We ran optB88-vdW on trigonal VNb3Ta2C3 (P3m1, no. 156) and found that its N(E) within ~0.4 eV of EF is 0.465 states/eV per atom.
When a freestanding sheet of monoclinic Sn3V2Se10 (C2/m, no. 12) (1 layer) is calculated with rVV10, the electron work function is 5.6 eV.